TiSi₄C₅ (R3m) by MACE-MPA-0 (machine-learned potential) → lowest optical phonon at the zone centre (negative if imaginary) 118.4 cm⁻¹